DFT results

HSE06 run on tetragonal ordered Mg0.5Hg0.25Zn0.25Te in No. 115, Cd atom occupying a Zn lattice site (Cd_Zn), 1/4 substitution (remark: doubtful: it includes the strain energy of another functional's geometry) finished: substitution energy E_sub = -0.04 eV
r²SCAN run on Ag2HgSiS3Se in Cm, (010) surface, 7.9 Å film finished: conduction band minimum below the vacuum level = 4.38 eV